Calculated properties

Cs2CdPb in Cmcm, No. 63 / r²SCAN / elastic Debye temperature 86.92 K
AsNO in Cc, No. 9 / HSE06 / elastic Debye temperature 377.3 K
SrO3 in P-42_1m, No. 113 / r²SCAN / elastic Debye temperature 458.8 K
RbAlS2 in C2/c / PET-OMat-S+D3(BJ) (machine-learned potential) / elastic Debye temperature 193.9 K
Ag3Cd2SbO6 in C2/m / r²SCAN / elastic Debye temperature 262.0 K
MgLi2SiS4 in I-42m, No. 121 / LDA / elastic Debye temperature 367.7 K
Sr4Cd3Ga in Pmm2, No. 25 / PBEsol / elastic Debye temperature 157.6 K
Ag5Pd5Sn2 in Pmm2, No. 25, Pmm2 ordering, 58% unlike pairs / MACE-MPA-0 (machine-learned potential) / elastic Debye temperature 222.4 K
MnWP2 in P6_3/mmc, No. 194 / r²SCAN (remark: doubtful) / elastic Debye temperature 497.5 K
Ac2SeTeF2 in P-3m1, No. 164 / r²SCAN / elastic Debye temperature 259.9 K
InAlTe2 in R-3m / PBEsol / elastic Debye temperature 191.9 K
Ru3Al2B2 in Cmmm, No. 65 / PBEsol / elastic Debye temperature 553.3 K